{"compound": "hydrogen–vacancy complex (one H in V_O) in amorphous InGaZnO₄ quenched at a rate of 3 K ps⁻¹", "method": "HSE06 (relaxed in HSE06)", "remark": "a learned potential made the glass; not checked against measurements; leaves out levels buried in the valence band; some of its traps are shallow in r2SCAN, and may ionise in a larger cell", "standard deviation over sites of the filled Kohn-Sham defect level (charge -1) [eV]": 0.28}